{"formula": "willemite-II Si3N4", "sg": "I-43d", "xc": "PW91", "remark": "doubtful: it includes the strain energy of another functional's geometry", "relative energy E_rel (reference: P63/m structure) [meV atom⁻¹]": 93.57}
{"formula": "β-Ge3N4", "sg": "P63/m", "case": "started as P63", "xc": "WC", "remark": "doubtful: it includes the strain energy of another functional's geometry", "relative energy E_rel (reference: P63/m structure) [meV atom⁻¹]": -0.03}
{"formula": "beta-Sn3N4", "sg": "P63/m", "case": "started as P63", "xc": "MACE-MPA-0 (machine-learned potential)", "relative energy E_rel (reference: P63/m structure) [meV atom⁻¹]": 0.00}